Computed values

[GGA-PBEsol] MgCdHgTe3 (P3m1) (remark: without LO-TO splitting): ω_max(Γ) = 251 cm⁻¹
[GGA-PBEsol] antifluorite Na2S (Fm-3m) (remark: without LO-TO splitting): ω_max(Γ) = 206 cm⁻¹